{"formula": "fluorine-modified amorphous InGaZnO₄ (bare starting surface, 6.0 substitutions/nm², each replacing one O with 2 F)", "case": "cell area 1.16 nm²", "xc": "HSE06//r²SCAN+rVV10", "remark": "one patch of a glass that a learned potential made", "shift of the vacuum level from the unmodified surface (against the potential deep in the slab) [eV]": 0.30}
{"formula": "hydrogen-terminated (100) surface of Si₀.₅Ge₀.₅ in the 2×1 reconstruction, each dimer atom singly capped, following adsorption of 19.6 oxygen atoms per square nanometer", "case": "cell area 1.23 nm²", "xc": "rev-vdW-DF2//r²SCAN+rVV10", "remark": "a rebuilt layer, which a real surface needn't reach; one random arrangement of the alloy; r2SCAN+rVV10 missed its lab check on level shifts", "shift of the vacuum level from the unmodified surface (against the potential deep in the slab) [eV]": 0.25}
{"formula": "previously adsorbate-free (1̄11) face of monoclinic-phase HfO₂ in which 3.1 oxygen atoms per nm² have been exchanged for sulfur", "case": "cell area 1.31 nm²", "xc": "r²SCAN+rVV10", "shift of the vacuum level from the unmodified surface (against the potential deep in the slab) [eV]": 0.92}
{"formula": "rearranged, initially bare β-Si₃N₄(0001) with 1.3 N/nm² each replaced by 3 F", "case": "cell area 1.50 nm²", "xc": "r²SCAN+rVV10", "remark": "a rebuilt layer, which a real surface needn't reach", "shift of the vacuum level from the unmodified surface (against the potential deep in the slab) [eV]": 0.52}